crystal, symmetry, case, method, result
ordered InP0.5As0.5, R-3m, -, DFT (PBEsol), density of states within about 0.2 eV of the Fermi level 0.528 states/eV per atom; mean Fermi velocity 7.100 10⁵ m/s
delta′-NbN, P63/mmc, -, DFT (PBEsol), density of states within about 0.2 eV of the Fermi level 0.202 states/eV per atom; mean Fermi velocity 4.742 10⁵ m/s
RuMo, P-6m2, "(11-20) slab, thickness t = 6.8 Å", DFT (PBEsol), density of states within about 0.2 eV of the Fermi level 1.157 states/eV per atom
orthorhombic TiNiSi, Pnma, "(001) surface, 13.9 Å film", DFT (PBEsol), density of states within about 0.2 eV of the Fermi level 0.694 states/eV per atom
CoSi2, -, "(111)-cut slab, ~12 Å thick, outermost Si replaced by W", DFT (PBEsol), density of states within about 0.2 eV of the Fermi level 0.513 states/eV per atom; spin polarisation near the Fermi level 29.10 %; largest spin moment on one atom 0.186 μB
AlBP2, C2/m, "(100) slab, thickness t = 11.8 Å", DFT (PBE), density of states within about 0.2 eV of the Fermi level 0.251 states/eV per atom
ordered InP0.5Sb0.5, R3m, -, revPBE+D3(BJ), density of states within about 0.2 eV of the Fermi level 0.050 states/eV per atom
Ge2Sn, P-3m1, -, DFT (PBE), density of states within about 0.2 eV of the Fermi level 0.098 states/eV per atom